Compound & Space group & Case & Method & Remark & Ionisation energy [eV] \\
\hline
Cd2Al2O5 & R3m & (11-20) surface plane & r2SCAN & - & 5.84 \\
Ruddlesden–Popper SrNd2Al2O7 & - & (001) surface plane & r2SCAN & 4f levels left out & 4.56 \\
lithium aluminum disulfide (LiAlS2) & Pna21 & (010) surface plane & r2SCAN+rVV10 & - & 6.68 \\
strontium bromoiodide (SrIBr) & Pnma & (001) surface plane & r2SCAN+rVV10 & - & 6.63 \\